Calculated properties

Ti(OiPr)4 adsorbed on fluorinated rutile TiO2(110), with 5.2 terminal F and 5.2 bridging F per nm², coverage 0.65 per nm², reacted: split into TiC9H21O3 (on F) and C3H7O (on Ti), 1 Ti-O bond opened / RPBE-D3//r²SCAN+rVV10 (remark: not checked against measurements; depends on the slab's thickness; the surface is metastable, as it has a lower form; other products may be lower) / reactive adsorption energy relative to the gas-phase molecule (negative = exothermic) -1.57 eV
XeF2 adsorbed on bare MgO(100), coverage 0.71 per nm², reacted: split into Xe (unbound) and 2 × F (on Mg), 2 Xe-F bonds opened / HSE06-D3//r²SCAN+rVV10 (remark: not checked against measurements; other products may be lower) / reactive adsorption energy relative to the gas-phase molecule (negative = exothermic) -1.27 eV